Simulation summary

* rutile GeO2 (P42/mnm), H–As defect pair (H_i–As_Ge), charge 0, C1 symmetry, local vibrational mode: the highest of 2, mainly a stretch of O-H: DFT (r2SCAN) (remark: the neighbours' giving way would lower it by roughly 3%) anharmonic fundamental frequency in the independent-mode approximation 3176 cm^-1, anharmonic wavenumber of the first overtone 6086 cm^-1, anharmonically corrected fundamental band position after H-to-D exchange 2361 cm^-1, anharmonic isotopic frequency ratio ν_H/νD 1.345, anharmonic frequency shift relative to the harmonic value -7.0 %
* HfO2 (Pca21), H–Sc defect pair (H_i–Sc_Hf), charge 0, C1 symmetry, local vibrational mode: the highest of 3, mainly a stretch of O-H: DFT (r2SCAN) anharmonic fundamental frequency in the independent-mode approximation 3448 cm^-1, anharmonic wavenumber of the first overtone 6717 cm^-1, anharmonically corrected fundamental band position after H-to-D exchange 2542 cm^-1, anharmonic isotopic frequency ratio ν_H/νD 1.357, anharmonic frequency shift relative to the harmonic value -4.8 %